Computed values

Co3PdTe4 (space group P2/m), -2.4% biaxial strain in the (100) plane; PBE (remark: doubtful); average DOS within approximately ±0.2 eV of the Fermi level: 0.931 states/eV per atom; E(ε) − E(0): 12.77 meV per atom; mean biaxial stress (tension positive): -4.354 GPa
monoclinic CrTaTe4 (space group P2/m, monoclinic), +1% strain applied along the [010] axis; LDA; average DOS within approximately ±0.2 eV of the Fermi level: 0.445 states/eV per atom; near-E_F spin polarization: 1.67 %; maximum site-projected spin moment: 2.690 μ_B
Heusler TaRu2Al (space group Fm-3m); PBEsol (remark: doubtful); average DOS within approximately ±0.2 eV of the Fermi level: 0.032 states/eV per atom
L10 NiFe (space group P4/mmm, tetragonal), at p = 3 GPa; PBE; average DOS within approximately ±0.2 eV of the Fermi level: 0.627 states/eV per atom; average v_F: 4.615 10⁵ m/s; near-E_F spin polarization: -41.29 %; maximum site-projected spin moment: 2.626 μ_B; vs measured: Fe0.5Ni0.5 (alloy, Fm-3m) at ambient pressure: ordered moment = 2.54 μB (single crystal, for Fe, 300 K, disordered, neutron scattering)
tetragonal Ca2TiRuO6 (space group P4/mmm, tetragonal); PBEsol; average DOS within approximately ±0.2 eV of the Fermi level: 0.315 states/eV per atom
monoclinic TaMoS4 (space group Pm, monoclinic); optB88-vdW; average DOS within approximately ±0.2 eV of the Fermi level: 0.441 states/eV per atom
trigonal CuInO2 (copper indium oxide) (space group P3m1, trigonal); PBE+U; average DOS within approximately ±0.2 eV of the Fermi level: 0.336 states/eV per atom; average v_F: 1.917 10⁵ m/s
monoclinic CoPtPd2Si4 (space group Pm, monoclinic); LAK; average DOS within approximately ±0.2 eV of the Fermi level: 0.245 states/eV per atom